First-principles data

transition-state theory on rev-vdW-DF2//r2SCAN+rVV10 (no better than guessing on published processes) gives the initial uptake of MoCl5 after the inhibitor trimethylamine (100 Pa; a full layer wherever it stays) on bare Mo(110) versus amorphous Si3N4 with surface densities of 4.3 nm⁻² NH2 and 4.3 nm⁻² NH (precursor at 10 Pa) (remark: this method missed its lab check on sticking probabilities; first steps on ideal surfaces, not a film's selectivity; one patch of a glass that a learned potential made; the limits are for a further step that takes 1 s or no time; the slab has a lower form; this approach missed its lab check on selectivity; uptake on Mo(110) may be too high; uptake on Si3N4 may be too high) a lower estimate of log10 of the relative uptake rate, Mo(110) vs. Si3N4, at T = 550 °C of 0.4 and an orders of magnitude by which uptake on Mo(110) is faster than on Si3N4 at 550 °C, upper limit of 1.4.
r2SCAN+rVV10+SOC gives Co_Mo defect in a free-standing 2H-MoSe2 monolayer (remark: such values missed their lab check) an acceptor ionization energy (−/0) of 1.06 eV, an acceptor level (−/0) below Ec of 0.40 eV, a (0/-1) transition level referenced to vacuum of -4.42 eV, a double acceptor level (2−/−) above Ev of 1.84 eV, a double acceptor level (2−/−) below Ec of -0.38 eV and a (-1/-2) transition level referenced to vacuum of -3.64 eV.
PBEsol + Boltzmann transport with a constant mean free path gives GaPt2 [Pmma] (r2SCAN structure, axes b < c < a) (remark: not checked against measurements) a transverse orbital magnetoresistance Δρ/ρ at Bλ = 100 T nm (averaged over three axes) of 2.6 %, a transverse orbital magnetoresistance Δρ/ρ at Bλ = 1000 T nm (averaged over three axes) of 74 %, an orbital magnetoresistance with field parallel to current (average of three axes, B times mean free path = 100 T nm) of 0.74 % and an orbital magnetoresistance with field parallel to current (average of three axes, B times mean free path = 1000 T nm) of 8.0 %.
optB88-vdW//rev-vdW-DF2 predicts that Ru(dmbd)(CO)3 adsorbed on Ru(0001) precovered with 7.5 NH per nm² (1.59 nm² cell, dmbd: 2,3-dimethylbutadiene) (remark: the same calculation in rev-vdW-DF2 missed its lab check on clean surfaces) has a chemisorption or physisorption energy (negative if bound) of -2.75 eV.
DFT (LDA) predicts that wurtzite GaN with 4.17% Ca and 4.17% Zr on the cation sublattice (stress-free, one quasi-random Ga44Ca2Zr2N48 cell, uniform polarization reversal through the layered hexagonal structure) (remark: not checked against measurements) has a switching barrier Eb of 400.9 meV per formula unit, an energy of the polarization-reversed state with respect to the starting state, for a fixed dopant arrangement of 3.7 meV per formula unit and a spontaneous polarization Ps (half the switched charge along c) of 131.4 μC/cm².
hybrid DFT (HSE06) predicts that V_N in a TiN(001)/m-ZrO2(010)/TiN(001) stack (in the electrode's outer plane at interface 1, at a site bonded to 5 Ti, 9.2×10¹³ per cm²) (remark: one site in one model; not checked against measurements) has a formation energy with the electron reservoir at the electrode Fermi level and N2 molecules as the atomic reservoir of 2.57 eV.
rev-vdW-DF2 on r2SCAN+rVV10 geometries predicts that one H2O molecule in amorphous hydrogenated carbon (a-C:H) containing 36 at.% hydrogen (C96H54 model) (at one cell's lowest site, centred 2.35 Å from the nearest atom of the undisturbed glass, closest contact H to H 1.95 Å) (remark: not checked against measurements; the glass is a bond-switching model; for the intact gas, which may also react with the glass) has an incorporation energy E_inc (free-gas reference, negative means bound) of -0.39 eV.
ωB97M-V/SMD//B3LYP-D4 predicts that the 1st TS for Si-O cleavage with H2F3⁻(aq) as the etching species and the SiF3-OSi(OH)3 cluster standing in for SiO2 (3 further explicit waters, etchant at 1 mol/L, associative path; at this point: Si-F forms) has a Si-O Wiberg bond order (bond to the leaving group) of 0.78, a q_IAO(central Si) of 2.12 e, a partial charge on the leaving oxygen from intrinsic atomic orbital analysis of -1.02 e and a WBI(Si–F, forming) of 0.10.
PBE0-D3(BJ)/SMD//B3LYP-D4 gives the aqueous reaction of NH3 with Si(NH2)2F–NHSiH3 (a molecular model of silicon nitride) to cleave the Si–N linkage (3 further explicit waters, etchant at 1 mol/L, associative path) (remark: this method missed its lab check; probably overstates the barrier, as another protonated group would leave first; ωB97M-V's Si-N barriers are far below those from measured etch rates) an effective activation Gibbs energy at 25 °C (maximum rise above the lowest preceding minimum, reactants included) of 91.6 kJ/mol and a log10 of the reaction rate per bond in 1/s from the Eyring equation at 25 °C with 1 M etchant of -3.3.
harmonic transition-state theory on RPBE//rev-vdW-DF2 gives CHCHCHCHCCHO* dissociation to CCHCHCHCCHO* + H* at the (211) surface of iridium a log10 of the rate constant of the forward reaction in s⁻¹ at 200 °C of 7.0, a log10 of the rate constant of the forward reaction in s⁻¹ at 300 °C of 8.2, a log10 of the rate constant of the forward reaction in s⁻¹ at 400 °C of 9.0 and a log10 of the reverse reaction rate per site in s⁻¹ at unit coverages and 300 °C of 8.9.
r2SCAN+rVV10 predicts that one Ar atom in amorphous SiBCN containing 8 atomic percent hydrogen (modeled as Si28B24N54C8H10) (at one cell's lowest site, centred 2.98 Å from the nearest atom of the undisturbed glass, closest contact Ar to H 2.99 Å, at rest) (remark: the glass is a bond-switching model) has a q_Bader(Ar) of -0.02 e, a maximum displacement magnitude among the glass matrix atoms of 0.04 Å and a deformation energy of the glass of 0.00 eV.
LAK on r2SCAN geometries predicts that a Ga atom (bonded to 5 O; 3.08 Å from the defect) at interstitial H (charge -1; as H on metal; nearest metals Ga at 1.5 Å, Ga at 3.0 Å, Ga at 3.1 Å, Ga at 3.1 Å and Ga at 3.2 Å) in glassy Ga2O3 (remark: such values missed their lab check; a learned potential made the glass; usually not the lowest form at this charge) has a C_Q(⁷¹Ga) of -16.9 MHz.
DFT (r2SCAN) gives Al substituting for Ti at the coincidence interface of C54 TiSi2(001) with Ta-terminated WC-type TaN(0001) (substituting on the most compressed Ti site, one solute atom per 1.38 nm², matched at 7:19 surface cells, rotated by 4.2°, TaN strained by -1.2% and -1.8%, with a the shortest axis and c the longest) (remark: not checked against measurements; an idealized interface, with no sites tried inside the TaN; the host has moments that may be an artifact) a solute segregation energy, referenced to a substitutional site in bulk TiSi2 (negative values favour segregation) of -0.31 eV.
ωB97M-V//ωB97X-D3(BJ) gives the gas-phase dissociative electron attachment e⁻ + BHEt → BH⁻ + C2H5 (remark: not checked against measurements) a thermodynamic threshold energy at 0 K of 3.26 eV.
PBE0-D3(BJ) gives gaseous GeCl3(OSiH3) an electric dipole moment of 0.97 D, a highest occupied molecular orbital (HOMO) energy of -9.32 eV, a calculated HOMO–LUMO gap of 7.28 eV, a zero-point vibrational correction of 89.1 kJ/mol, an absolute entropy at 298 K (standard state) of 429 J/(mol K) and a harmonic vibrational frequency of the most intense IR band of 957 1/cm.
B2GP-PLYP-D3(BJ)//ωB97X-D3(BJ) predicts that the gas-phase dissociative ionization e⁻ + Se(NEtMe)(OH) → Se(OH)⁺ + NEtMe + 2 e⁻ (remark: not checked against measurements) has a thermodynamic threshold energy at 0 K of 11.31 eV.
LAK on r2SCAN geometries gives an O atom (bonded to 3 In and 1 Zn; 2.71 Å from the defect) at an O vacancy holding one H (charge -1; as H on metal; the missing O was bonded to 3 In; nearest metals In at 1.9 Å, In at 2.0 Å, In at 2.4 Å, In at 2.7 Å and Zn at 4.0 Å) in amorphous In-Zn oxide (In:Zn = 5:1) (remark: such values missed their lab check; a learned potential made the glass; the structure isn't a minimum in HSE06; it may ionize in a larger cell; metals trap two of the electrons, and in HSE06 such forms are almost never as stable as charge +1) a ¹⁷O quadrupolar coupling constant C_Q of 3.63 MHz.
RPBE//r2SCAN+rVV10 predicts that the etch step I2(g) → I (on its neighbour I) + I (on the site's own Ge), with the surface's Ge-I parted, which frees I2 (the first reaction of I2 near the Ge-Si back bond of (*Si)GeI3) on Si(111) with a full layer of H, one on each top Si atom (1.15 nm² cell) (remark: r2SCAN+rVV10 missed its lab check on barriers; another bond may react more easily) has an Ea from the adsorbed state of 0.87 eV, a transition state energy with respect to the separated reactants of 1.01 eV, a reverse reaction barrier of 0.89 eV and an overall activation barrier (maximum energy increase from any state to a subsequent one) of 1.01 eV.
HSE06 on r2SCAN+rVV10 geometries predicts that Mg/Hf co-doped zinc-blende Al0.67Sc0.33N (8.33% Mg and 8.33% Hf, as fractions of cation sites) (stress-free, one quasi-random Al24Sc16Hf4Mg4N48 cell) (remark: this method missed its lab check) has a calculated band gap (counting any defect levels) of 3.20 eV.
PBE0-D3(BJ)/SMD//B3LYP-D4 gives Ta-O bond breaking by H2O2(aq), without O-O scission, in Ta2O5 modeled as a TaO(OH)2-OTaO(OH)2 cluster (3 further explicit waters, etchant at 1 mol/L, an alternative to the lowest path found, a path on which the metal first binds the new group) (remark: this method missed its lab check; the metal has fewer neighbors than in many solids, so may react far more easily than its film; the metal may hold too few waters; ωB97M-V's barriers on metals are below measured ones; forms with a further bridge, which can be much lower, were left out) an effective activation Gibbs energy at 25 °C (maximum rise above the lowest preceding minimum, reactants included) of 66.6 kJ/mol.
r2SCAN-D4/SMD//B3LYP-D4 with no outer waters gives the aqueous conversion of [Co(C2H3O2)(OH)(H2O)4] (octahedral, quartet, ligand bound by 1 carboxyl O) to [Co(C2H3O2)(OH)(H2O)3] (trigonal bipyramidal, quartet, ligand bound by 1 carboxyl O) (balanced by liquid water; ligand, in any protonation state: acetate) (remark: not checked against measurements) a standard ΔG at 25 °C of -2.7 kJ/mol.
HSE06 on r2SCAN+rVV10 geometries predicts that Ge-doped monoclinic Hf0.5Zr0.5O2 (P21/c) with 6.25% of cation sites substituted (clamped to the polar phase's (001) plane at +2% biaxial strain, in its own lowest orientation, one quasi-random Hf15Zr15Ge2O64 cell) (remark: not checked against measurements) has a calculated band gap (counting any defect levels) of 5.31 eV.
r2SCAN+rVV10 predicts that wurtzite Al0.75Sc0.25N alloyed with La at 12.5% of the cation sites (stress-free, one quasi-random Al30Sc12La6N48 cell) has a longitudinal sound velocity v33^D of 7.97 km s⁻¹.
LAK on r2SCAN geometries gives an O atom (bonded to 3 In and 1 Zn; 2.96 Å from the defect) at an O vacancy holding one H (charge -1; as H on metal; the missing O was bonded to 2 In and 1 Zn; nearest metals In at 1.9 Å, Zn at 2.1 Å, In at 2.2 Å, In at 3.2 Å and Zn at 3.6 Å) in amorphous oxide of In and Zn in the atomic ratio 1:1 (remark: such values missed their lab check; a learned potential made the glass; the structure isn't a minimum in HSE06; it may ionize in a larger cell; metals trap two of the electrons, and in HSE06 such forms are almost never as stable as charge +1) a ¹⁷O quadrupolar coupling constant C_Q of 1.81 MHz.